compound	symmetry	theory	remark	formation energy referenced to the P4/mmm phases of ScCo2NiC and LaCo2NiC [meV atom⁻¹]
LaScCo4Ni2C2	No. 139	DFT (PBEsol)	doubtful: the cell and its end members may not have kept one structure	24.35